| Formula | Case | Functional | Remark | Result |
|---|---|---|---|---|
| free-standing (001) slab of tetragonal (P42/nmc) ZrO2 with 4 cation layers | indexed on a 3.6 × 3.6 × 5.2 Å cell, with 2 × (O replaced by 2 F) on each face per 26 Å² cell | r²SCAN+rVV10 | not checked against measurements; the film left that phase as it relaxed, and what it became depends on the search | average bond length in cation layer 1 from the surface (averaged over both surfaces) 2.097 Å; average bond length in cation layer 2 from the surface (averaged over both surfaces) 2.139 Å |
| free-standing (101) slab of tetragonal (P42/nmc) HfO2 with 5 cation layers | indexed on a 3.6 × 3.6 × 5.2 Å cell, with 4 H2O taken up on each face per 45 Å² cell | r²SCAN+rVV10 | not checked against measurements; it may have no barrier to the lower form; some molecules are loosely bound and turn easily; sensitive to the arrangement of H; only metastable | layer-averaged bond length for cation layer 1 (layer 1 at the face with the higher vacuum level) 2.119 Å; layer-averaged bond length for cation layer 2 (layer 1 at the face with the higher vacuum level) 2.119 Å; layer-averaged bond length for cation layer 3 (layer 1 at the face with the higher vacuum level) 2.137 Å; layer-averaged bond length for cation layer 4 (layer 1 at the face with the higher vacuum level) 2.121 Å; layer-averaged bond length for cation layer 5 (layer 1 at the face with the higher vacuum level) 2.120 Å |